formula  symmetry  system  functional  a-axis length [Å]  density [g/cm³]  ⟨d_NN⟩ [Å]  shortest Mg–neighbor distance in the first coordination shell [Å]  distance from magnesium to the furthest atom in its first coordination sphere [Å]  ΔV/V [%]
LiMgIn₂  F4̄3m, cubic  3 GPa  PBEsol  6.892  5.294  2.984  2.984  2.984  -6.626